Calculated properties

lead-doped In2O3 (Ia-3) with [Pb_In] = 1.9×10²¹ cm⁻³ (6.25% of that sublattice), periodic array of neutral dopants, site beside 6 O, at the undoped r2SCAN lattice, site symmetry 2, no spin-orbit coupling; LAK on r2SCAN geometries (remark: not checked against measurements; another form is close in energy, and other methods may prefer it; its carriers are neither clearly free nor bound); mean energy of the majority-spin Pb s level in the conduction band (above the valence band edge) 2.31 eV; bottom of the majority-spin Pb s level in the conduction band (above the valence band edge) 1.99 eV; top of the majority-spin Pb s level in the conduction band (above the valence band edge) 2.41 eV; filling of the majority-spin Pb s level in the conduction band 82 %; share on Pb of the majority-spin Pb s level in the conduction band 33 %